| crystal | symmetry | case | method | remark | result |
|---|---|---|---|---|---|
| Na1 O2 Sb1 | #15 | neutral oxygen vacancy (V(O)), 32-atom simulation cell, with respect to the elemental phases | MACE-MPA-0 (machine-learned potential) | - | formation energy 4.1 eV |
| CoCu | R-3m | - | MEAM (force field) | without LO-TO splitting | highest Γ-point phonon frequency 231 cm^-1 |